crystal	space group	method	result
Ti2WRh9	P4/mmm	r2SCAN	NN Ti–Rh separation 2.67 Å; d_NN(Rh–Rh) 2.68 Å; NN W–Rh separation 2.68 Å
ordered Ta0.8Nb0.2Ru	P4/mmm	r2SCAN	5d-projected local density of states at the Fermi level per eV per tantalum atom 0.74; 4d-projected local density of states at the Fermi level per eV per niobium atom 0.92; 4d-projected local density of states at the Fermi level per eV per ruthenium atom 0.57
ilmenite-type ZnGeO3	R-3	r2SCAN with spin–orbit coupling	spin-splitting energy ΔE (VB) 0.00 meV; linear spin-splitting coefficient for holes 0.00 eV Å; spin splitting of the conduction band 0.00 meV; k-linear conduction-band spin-splitting coefficient 0.00 eV Å
CoNi2PdN	P4/mmm	HSE06	theoretical band-gap energy 0.00 eV
BaSrGa2Si2	P-3m1	r2SCAN	enthalpy of formation -0.56 eV atom⁻¹
C16H11AgN4O3	P-1	HSE06	theoretical direct gap E_g^dir 2.41 eV; theoretical electronic band gap E_g with SOC included 2.40 eV
Al7Au4Y3	C2/m	r2SCAN	second-order elastic constant C11 201 GPa; second-order elastic constant C12 60.7 GPa; second-order elastic constant C13 54.7 GPa; second-order elastic constant C22 205 GPa; second-order elastic constant C23 79.9 GPa; second-order elastic constant C33 174 GPa
B9Cs2HgSe9	P-1	r2SCAN	shear modulus G 4.7 GPa; Young's modulus (Y) 12.4 GPa; Poisson ratio (ν) 0.33; volumetric mass density 3.89 g/cm³; incompressibility K 9.5 GPa; universal anisotropic index 2.8
ordered Mo2Ga0.5Al0.5C	P-6m2	r2SCAN	plasma frequency ω_p 4.91 eV; Fermi-surface rms average of v_F 4.74 ×10⁵ m/s; electrical resistivity times electron MFP 10.3 ×10⁻¹⁶ Ω m²; plasma frequency along the direction where it is lowest 2.53 eV; maximum plasma frequency 5.75 eV; product of resistivity and electron mean free path along the most favourable axis 7.75 ×10⁻¹⁶ Ω m²
Cs2NiO12Pu3	R-3m	HSE06	theoretical band-gap energy 2.15 eV
Cu5Ni5Zn2	C2/m	r2SCAN	volume 11.2 A^3/atom
BaCuPdSi	R3m	r2SCAN	resistivity × MFP, worst axis 135 ×10⁻¹⁶ Ω m²
Ni3Rb2Se4	Fddd	r2SCAN	electric field gradient V_zz at Rb -2.60 ×10²¹ V/m²; asymmetry parameter η of the Rb EFG tensor 0.82; magnitude of the Rb quadrupole coupling constant 8.39 MHz; highest NQR transition frequency for Rb 4.64 MHz; electric field gradient V_zz at Se -2.85 ×10²¹ V/m²; asymmetry parameter η of the Se EFG tensor 0.59
C4H6NiS6	P21/c	HSE06	theoretical direct gap E_g^dir 1.95 eV; theoretical electronic band gap E_g with SOC included 1.94 eV
NbNi2Se2Te	P21/m	r2SCAN+rVV10	reflectivity at 450 nm 45 %; reflectivity at 550 nm 41 %; reflectivity at 633 nm 43 %; reflectivity at 650 nm 44 %
Pr2Zn5Sn	Cmcm	r2SCAN	wavelength of the reflectance dip 600 nm; dip reflectance 48 %